Crystal; Space group; System; Method; E_form [eV]
Sc4BiAs2; P21/m; V_Sc^{×} center (3-fold site), 28-atom cell, chemical potentials of the pure elements; r2SCAN+D3(BJ); 2.53
Hf4ZrSSe9; P3m1; neutral Zr-on-Hf antisite (site 3 of 4), 45-atom cell, from the pure elements; r2SCAN+D3(BJ)-ATM; -0.07